Task: estimate the PET-OMAD-S (machine-learned potential) result for CaHgO₂ in P6₃/mmc, hexagonal.
Answer: compression modulus 74 GPa

Q: What does rMS-RPBEl give for LiLa₂CuO₂Se₂ in P4̄m2, tetragonal?
A: The harmonic average of the effective mass of holes over crystal directions is 0.693 mₑ.

Q: What does vdW-DF give for Ga₃P₂Bi in P3m1, trigonal?
A: The N(E) within ~0.2 eV of E_F is 0.161 states/eV per atom.

Task: estimate the r2SCAN result for Ti2BTe in R-3m.
Answer: lowest zone-center optical phonon frequency (negative if imaginary) 138.0 cm⁻¹, phonon-limited basal-plane resistivity at 300 K 27.63 micro-ohm cm, phonon-limited electrical resistivity ρ_c at 300 K 158.4 micro-ohm cm, EPC constant λ 0.491 and electron mean free path (EMFP) at 300 K 3.890 nm